Calculated properties

PET-OMAD-S (machine-learned potential) gives ordered Ta₀.₅Nb₀.₅N [P6̄m2] a min. optical phonon freq. at Γ (imag. as negative) of 162.4 cm^-1. rVV10 predicts that GeBi₂Te₄ [R3m] has a min. optical phonon freq. at Γ (imag. as negative) of 32.84 cm^-1.